DFT results

When tetrakis(dimethylamido)hafnium adsorbed on a full inhibitor layer of chlorotrimethylsilane (bound by SiMe3Cl → SiC3H9* + Cl*; 2.0 per nm²), less one molecule per cell, on bare W(110) (1.48 nm² cell, gas at 10 Pa) is calculated with transition-state theory on r²SCAN+rVV10 (remark: not checked against measurements; the inhibitors move aside, over an unknown barrier; with estimated vibrations), the log₁₀ of the equilibrium fractional surface coverage of the undissociated molecule at 250 °C, reactions excluded is 0.0.

When Mo(CO)6 adsorbed on a full inhibitor layer of 2,2,6,6-tetramethyl-3,5-heptanedione (enol) (bound by Hthd + OH* → C11H19O2* + H2O; 1.4 per nm²), less one molecule per cell, on amorphous SiO2 surface bearing 4.1 OH groups per nm² (1.45 nm² slab cell, gas phase at 10 Pa) is calculated with transition-state theory on r²SCAN+rVV10 (remark: not checked against measurements; one patch of a glass that a learned potential made; the slab has a lower form; with estimated vibrations), the log₁₀ of the equilibrium fractional surface coverage of the undissociated molecule at 250 °C, reactions excluded is -5.2.

When RuO4 adsorbed on a full inhibitor layer of 1,2,4-triazole (bound by triazole + NH2* → C2H2N3* + NH3; 3.4 per nm²), less one molecule per cell, on amorphous Si3N4 with 4.3 NH2 and 4.3 NH per 100 Å² of surface (1.16 nm² slab cell, gas phase at 10 Pa) is calculated with transition-state theory on HSE06-D3(BJ)//r²SCAN+rVV10 (remark: not checked against measurements; one patch of a glass that a learned potential made; the slab has a lower form; with estimated vibrations), the log₁₀ of the equilibrium fractional surface coverage of the undissociated molecule at 250 °C, reactions excluded is -6.2.

When (dimethylamino)trimethylsilane adsorbed on Ru(0001) surface with a full monolayer of hydrogen adsorbed at fcc sites (1.01 nm² slab cell, gas phase at 10 Pa) is calculated with transition-state theory on optB88-vdW//r²SCAN+rVV10 (remark: not checked against measurements; another reaction may be faster), the log₁₀ of the equilibrium fractional surface coverage of the undissociated molecule at 250 °C, reactions excluded is -6.0.

We ran transition-state theory on HSE06-D3(BJ)//r²SCAN+rVV10 on MoF6 adsorbed on a full inhibitor layer of (dimethylamino)trimethylsilane (bound by SiMe3(NMe2) + H* → SiC3H9* + C2H7N; 2.7 per nm²) on amorphous Al2O3 surface bearing 7.2 OH groups per nm² (1.11 nm² slab cell, gas phase at 10 Pa) (remark: not checked against measurements; one patch of a glass that a learned potential made; the slab has a lower form; with estimated vibrations) and found that its log₁₀ of the equilibrium fractional surface coverage of the undissociated molecule at 400 °C, reactions excluded is -8.5.

We ran transition-state theory on ωB97M-V//r²SCAN+rVV10 on H2O adsorbed on a full inhibitor layer of acetylacetone (enol) (bound by Hacac + OH* → C5H7O2* + H2O; 3.3 per nm²) on amorphous HfO2 with 6.7 OH per nm² (1.19 nm² cell, gas at 10 Pa) (remark: r2SCAN+rVV10 missed its lab check on layers' densities and losses; one patch of a glass that a learned potential made) and found that its log₁₀ of the equilibrium fractional surface coverage of the undissociated molecule at 250 °C, reactions excluded is -3.6.